Task: estimate the HSE06-D3//r²SCAN+rVV10 result for SiH₂I₂ on bare low-quartz SiO₂(0001) with siloxane bridges (adsorbed as the whole molecule, 0.70 per square nanometre) (remark: not checked against measurements).
Answer: adsorption energy E_ads (negative = exothermic) -0.47 eV

Q: What does ωB97M-V//r²SCAN+rVV10 give for CH₄(ads) on bare monoclinic-phase HfO₂(1̄11) (adsorbed as the whole molecule, 0.76 per square nanometre)?
A: The adsorption energy E_ads (negative = exothermic) is -0.31 eV.

Task: estimate the rev-vdW-DF2//r²SCAN+rVV10 result for WCl₅ adsorbed on Si(100)-(2×1) with one OH and one H per dimer, all OH on the same side of the row (adsorbed as the whole molecule, 0.85 per square nanometre) (remark: not checked against measurements).
Answer: adsorption energy E_ads (negative = exothermic) -1.37 eV

Task: estimate the HSE06-D3//r²SCAN+rVV10 result for EtSH adsorbed on bare anatase TiO2(101) (adsorbed as the whole molecule, 0.86 per square nanometre) (remark: not checked against measurements).
Answer: adsorption energy E_ads (negative = exothermic) -1.11 eV

Q: What does rev-vdW-DF2//r²SCAN+rVV10 give for CO adsorbed on bare GaAs(110) (coverage 0.74 per nm², intact) (remark: the same calculation in r2SCAN+rVV10 missed its lab check)?
A: The adsorption energy E_ads (negative = exothermic) is -0.38 eV.

Q: What does RPBE-D3//r²SCAN+rVV10 give for InEt3 adsorbed on amorphous InGaZnO4 with 6.9 OH per nm² (adsorbed as the whole molecule, 0.86 per square nanometre) (remark: not checked against measurements; one small patch, and a learned potential made the glass; the surface is metastable, as it has a lower form)?
A: The adsorption energy E_ads (negative = exothermic) is -1.23 eV.

Q: What does r²SCAN+rVV10 give for InCl₃ on TiN(111) with surface NH groups at full coverage in the next nitrogen lattice positions (adsorbed as the whole molecule, 1.08 per square nanometre) (remark: not checked against measurements; an idealized termination; counts from the monomer, though the vapour can be largely dimers)?
A: The adsorption energy E_ads (negative = exothermic) is -1.89 eV.

Q: What does rev-vdW-DF2//r²SCAN+rVV10 give for BCl₃ adsorbed on OH-terminated amorphous Al₂O₃ (7.2 OH nm⁻²) (adsorbed as the whole molecule, 0.90 per square nanometre) (remark: not checked against measurements; one small patch, and a learned potential made the glass; the surface is metastable, as it has a lower form; a bond of the surface opens)?
A: The adsorption energy E_ads (negative = exothermic) is -1.59 eV.

Q: What does HSE06-D3//r²SCAN+rVV10 give for SiHMe3 adsorbed on AlN(0001), with NH2 on three in four of the top Al atoms and NH3 on the rest (adsorbed as the whole molecule, 1.00 per square nanometre) (remark: not checked against measurements; the slab has an unscreened polarization field)?
A: The adsorption energy E_ads (negative = exothermic) is -0.39 eV.

Q: What does rev-vdW-DF2 give for TiCp(OMe)3 adsorbed on bare Cu(111) (adsorbed as the whole molecule, 1.14 per square nanometre) (remark: the same calculation in r2SCAN+rVV10 missed its lab check)?
A: The adsorption energy E_ads (negative = exothermic) is -0.86 eV.

Task: estimate the rev-vdW-DF2 result for Ru(dmbd)(CO)3 adsorbed on Ru(0001) precovered with 10.1 H per nm² (1.59 nm² cell, dmbd: 2,3-dimethylbutadiene) (remark: this method missed its lab check on clean surfaces; the search may have missed a lower arrangement of the layer).
Answer: E_ads (negative if bound) -3.12 eV

Q: What does ωB97M-V//r²SCAN+rVV10 give for the β-Si₃N₄(101̄0) surface bearing 4.5 NH₂ and 4.5 NH per nm², with adsorbed SiCl₄ (adsorbed as the whole molecule, 0.76 per square nanometre) (remark: not checked against measurements)?
A: The adsorption energy E_ads (negative = exothermic) is -0.94 eV.

Task: estimate the rev-vdW-DF2 result for Ir(111) with adsorbed WOCl₄ and no other surface species or termination layer (adsorbed as the whole molecule, 0.98 per square nanometre) (remark: the same calculation in r2SCAN+rVV10 missed its lab check; partly dissociated, with a bond stretched by over 18%; at best metastable, as a reacted form is lower in r2SCAN+rVV10).
Answer: adsorption energy E_ads (negative = exothermic) -2.42 eV

Task: estimate the HSE06-D3//r²SCAN+rVV10 result for HfCl₄ adsorbed on Ge(100)-(2×1) with one OH and one H per dimer, all OH on the same side of the row (adsorbed as the whole molecule, 0.78 per square nanometre) (remark: not checked against measurements; at best metastable, as a reacted form is lower in r2SCAN+rVV10).
Answer: adsorption energy E_ads (negative = exothermic) -1.77 eV

Task: estimate the RPBE//rev-vdW-DF2 result for CH4 adsorbed on Mo(111) (remark: the same calculation in rev-vdW-DF2 missed its lab check).
Answer: E_ads (negative if bound) 0.12 eV